DFT results

Q: What does transition-state theory on optB88-vdW//r2SCAN+rVV10 give for the reaction O-H* + Ru(EtCp)2 → O-Ru(EtCp)* + EtCpH (Ru(EtCp)2 = bis(ethylcyclopentadienyl)ruthenium) at a full inhibitor layer of aniline (bound by aniline + OH* → C6H6N* + H2O; 4.9 per nm²) on hydroxylated wurtzite ZnO(0001), with 5.6 bridging OH per nm² (1.44 nm² cell, gas at 10 Pa) (remark: not checked against measurements; from a constrained structure, not a true saddle; the final products' energy is unknown; the polar slab has an unscreened field; with estimated vibrations)?
A: The base-10 logarithm of the per-site net rate in s⁻¹ at 150 °C, assuming no competing reactions is -105.6, the base-10 logarithm of the per-site net rate in s⁻¹ at 250 °C, assuming no competing reactions is -85.7 and the base-10 logarithm of the per-site net rate in s⁻¹ at 350 °C, assuming no competing reactions is -72.1.

Task: estimate the RPBE//r2SCAN+rVV10 result for an inhibitor layer of diethyl disulfide (bound by Et2S2 → 2 C2H5S*) on clean (111) surface of copper (1.48 nm² of surface per supercell) (remark: r2SCAN+rVV10 missed its lab check on layers' densities and losses).
Answer: saturation packing density, limited by available sites or by a loss of over 1.3 eV in energy gain relative to the first molecule 2.7 molecules per nm²